Crystal, System, Functional, Result
gaseous Ti(CH2SiH2CH2SiH2Cl)Cl3, -, ωB97X-D3(BJ), electric dipole magnitude 1.79 D
gaseous PH2(vinyl), -, PBE0-D3(BJ), "dipole moment of the molecule, μ 1.10 D; HOMO energy level -7.41 eV; calculated HOMO–LUMO gap 6.91 eV; ZPE correction to the electronic energy 157.2 kJ mol⁻¹; S°_298 281 J/(mol K); harmonic wavenumber of the strongest infrared band 2384 cm⁻¹"
neutral Mn atom interacting with a neutral Re atom in vacuum, "lowest electronic state found, positive if the Re end is positive", scalar-relativistic r2SCAN, dipole moment at a separation of 1.3 Å -0.18 D; dipole moment at a separation of 1.4 Å -0.34 D; dipole moment at a separation of 1.5 Å -0.43 D; dipole moment at a separation of 1.6 Å -0.42 D; dipole moment at a separation of 1.8 Å -0.43 D; dipole moment at a separation of 2 Å -0.76 D
an isolated pair of neutral He and Pt atoms, "lowest electronic state found, positive if the Pt end is positive", scalar-relativistic r2SCAN, dipole moment at a separation of 1.4 Å 0.47 D; dipole moment at a separation of 1.5 Å 0.37 D; dipole moment at a separation of 1.6 Å 0.28 D; dipole moment at a separation of 1.8 Å -1.50 D; dipole moment at a separation of 2 Å -1.13 D; dipole moment at a separation of 2.2 Å -0.81 D
gaseous IrH(Me-amd)Cl(CO)2, "Me-amd: N,N'-dimethylacetamidinate", ωB97X-D3(BJ), electric dipole magnitude 3.98 D
gaseous Pt(PF3)2, name: bis(trifluorophosphine)platinum, ωB97M-V without VV10//ωB97X-D3(BJ), permanent dipole moment (PDM) 0.71 D
gaseous MoO2Cl(NEtMe), name: chloro(ethylmethylamido)dioxomolybdenum, ωB97M-V without VV10//ωB97X-D3(BJ), permanent dipole moment (PDM) 4.95 D
gaseous Si2Br6, "from the crystal with space group C2/m, 1 formula unit per primitive cell", rev-vdW-DF2, magnitude of the molecular dipole 0.00 D; lowest harmonic vibrational frequency 16 cm⁻¹; mean distance between bonded silicon and bromine atoms 2.220 Å; mean Si-Si bond length 2.344 Å